ZnSiN2 [I-42d] by r²SCAN => me* in the ab plane 0.34 m0, electron effective mass along c 0.35 m0
C₇H₇LiO₄ [P2₁/c, monoclinic] by r²SCAN+rVV10 => electron effective mass along b 2.4 m0, electron effective mass me* at 9° from a 3.7 m0, me* at 9° from the ab-plane normal 16 m0
CuIn2S3Cl [R-3m] by r²SCAN => me* in the ab plane 0.21 m0, electron effective mass along c 0.35 m0
NaLiSnSe₂ [C2/m, monoclinic] by r²SCAN+rVV10 => electron effective mass along b 0.17 m0, electron effective mass in a direction tilted 18 degrees from the c axis 0.26 m0, me* at 18° from the (100) plane normal 0.49 m0
Ba₂P₂O₇ [P1, triclinic] by r²SCAN => electron m* at 16° relative to [011] 0.72 m0, electron m* at 13° relative to [111̄] 0.85 m0, electron m* at 27° relative to [11̄1] 1.7 m0
C12H16OSi [P21] by r²SCAN+rVV10 => electron effective mass along b 3.6 m0, me* at 2° from the (100) plane normal 11 m0, electron effective mass in a direction tilted 2 degrees from the c axis 24 m0
Ga(SH)S [Pna21] by r²SCAN => electron effective mass along b 0.48 m0, electron effective mass along [100] 0.49 m0, electron effective mass along c 1.7 m0
Mn3Sb4(N2H4)2(OH)2S8 [P-1] by r²SCAN+rVV10 => electron effective mass me* at 8° from a 0.31 m0, effective electron mass at 13° to the b* axis 2.9 m0, me* (⊥ ab) 41 m0
ZnBeSe₂ [Pmc2₁, orthorhombic] by r²SCAN => electron effective mass along c 0.21 m0, electron effective mass along b 0.27 m0, electron effective mass along [100] 0.32 m0
Y₂HfO₅ [Cmcm, orthorhombic] by r²SCAN => electron effective mass along c 0.52 m0, electron effective mass along b 0.52 m0, electron effective mass along [100] 0.59 m0
RbTl₂I₃ [I4/mmm, tetragonal] by r²SCAN+rVV10 => me* in the ab plane 0.30 m0, electron effective mass along c 1.7 m0
GeSiSe₃ [C2/m, monoclinic] by r²SCAN+rVV10 => electron effective mass along b 0.18 m0, electron effective mass me* at 9° from a 0.46 m0, me* at 9° from the ab-plane normal 3.2 m0